DFT results

## Au₆MgNi in P4/mmm, calcium at the magnesium position, 1 out of 4
HSE06 results
substitutional energy: 0.03 eV

## CoHfIrSc(110) in F4̄3m, film thickness 6.7 Å
r2SCAN results
workfunction: 4.15 eV

## O₇P₂V in P2₁, niobium at the vanadium position, 1 out of 4
AM05 results
remark: doubtful: it includes the strain energy of another functional's geometry
substitutional energy: -1.60 eV

## Cd4HgZnTe6 in R3, neutral Te-on-Cd antisite (site 1 of 2), 24-atom cell
HSE06 results
avg. 1NN radial relaxation around the defect (+ outward, − inward): 0.141 Å
maximum atomic displacement in the host lattice: 0.360 Å